{"compound": "La₂Ru₂Ga₂B", "space_group": "C2/m", "method": "DFT (r2SCAN)", "Ru–B nearest-neighbor distance [Å]": 1.94, "Ru–Ga nearest-neighbor distance [Å]": 2.50, "La–B nearest-neighbor distance [Å]": 2.90}
{"compound": "CsK₂LaV₂O₈", "space_group": "P2₁/m", "method": "r²SCAN shifted to the HSE06 gap", "index of refraction for b-polarized light (589 nm)": 1.89, "index of refraction at 39° to the a-axis for a wavelength of 589 nm": 1.90, "refractive index n for 589 nm light polarised at 37° to the c axis": 1.92}
{"compound": "C₁₀H₁₀N₄O₆", "space_group": "Fdd2", "method": "r²SCAN+rVV10 shifted to the HSE06 gap", "refractive index n_a at 589 nm": 1.98, "index of refraction for b-polarized light (589 nm)": 1.87, "c-axis refractive index at 589 nm": 1.53}
{"compound": "MnSi₃P₃", "space_group": "P2₁", "method": "DFT (r2SCAN)", "⟨V_Bader⟩(Mn) [Å^3]": 11.6, "⟨V_Bader⟩(Si) [Å^3]": 12.0, "⟨V_Bader⟩(P) [Å^3]": 22.4}